Computed values

Task: estimate the r2SCAN+D3(BJ) result for Bi2Te3-type In<sub>2</sub>Te<sub>3</sub> (#166) (+3% uniaxial strain along [11-20]).
Answer: lowest optical phonon at the zone centre (negative if imaginary) -47.08 cm⁻¹

Task: estimate the DFT (PBEsol) result for KTiO3 (C2/m) (on the lattice of KHfO3).
Answer: lowest optical phonon at the zone centre (negative if imaginary) -133.1 cm⁻¹

Q: What does PET-MAD-S 1.6 (machine-learned potential) give for MoZrHfN<sub>3</sub> (#187)?
A: The lowest optical phonon at the zone centre (negative if imaginary) is 71.52 cm⁻¹.

Q: What does DFT (PBEsol) give for Mg<sub>3</sub>PCl<sub>3</sub> (#6)?
A: The lowest optical phonon at the zone centre (negative if imaginary) is 59.30 cm⁻¹, the mean electronic relative permittivity is 3.431 and the long-wavelength refractive index (mean over directions) is 1.852.

Q: What does PET-OMat-S (machine-learned potential) give for Pd<sub>5</sub>V (#65)?
A: The lowest optical phonon at the zone centre (negative if imaginary) is 113.4 cm⁻¹.

Task: estimate the DFT (PBEsol) result for CoV<sub>3</sub>Hf<sub>2</sub> (#166).
Answer: lowest optical phonon at the zone centre (negative if imaginary) 109.1 cm⁻¹, resistivity from phonons at 300 K (in the basal plane) 44.93 μΩ cm, resistivity from phonons at 300 K (along c) 36.55 μΩ cm, electron-phonon coupling constant λ 0.273 and electrons' mean free path at 300 K 4.947 nm

Q: What does r2SCAN+D3(BJ) give for γ-InSe (R3m) (at 1.5 GPa)?
A: The lowest optical phonon at the zone centre (negative if imaginary) is 41.86 cm⁻¹.

Task: estimate the DFT (PBEsol) result for In<sub>3</sub>PAs<sub>2</sub> (#119).
Answer: lowest optical phonon at the zone centre (negative if imaginary) 48.58 cm⁻¹, mean lattice thermal conductivity at 300 K 25.84 W/(m K), lattice thermal conductivity across the c axis at 300 K 27.36 W/(m K), lattice thermal conductivity along the c axis at 300 K 22.80 W/(m K) and mean lattice thermal conductivity at 300 K with a single isotope of each element 25.90 W/(m K)